HfTiSe4 (P21/c), 6 GPa; DFT-LDA; density of electronic states g(E) within roughly 0.4 eV on either side of the Fermi level 0.254 states/eV per atom
Nb3Ru2Al7 (Fmmm), -1.5% (100) biaxial strain, out-of-plane dimension fixed; r2SCAN meta-GGA; density of electronic states g(E) within roughly 0.4 eV on either side of the Fermi level 0.634 states/eV per atom; E_strained − E_unstrained 9.006 meV atom⁻¹; average of the two in-plane principal stresses (tension taken as positive) -6.107 GPa
Fe5NiO8 (R-3m), under biaxial strain of -0.75% in the (10-10) plane; GGA-PBE (remark: not the ground state; doubtful); density of electronic states g(E) within roughly 0.4 eV on either side of the Fermi level 0.695 states/eV per atom; spin polarization near the Fermi level -92.81 %; maximum local spin moment 3.482 Bohr magnetons; E_strained − E_unstrained 0.833 meV atom⁻¹; average of the two in-plane principal stresses (tension taken as positive) -1.737 GPa
CsCl-type HgMn (Pm-3m); RPBE; density of electronic states g(E) within roughly 0.4 eV on either side of the Fermi level 0.567 states/eV per atom; maximum local spin moment 4.061 Bohr magnetons; vs observed: ordered moment = 3.9 μB (for Mn, neutron diffraction)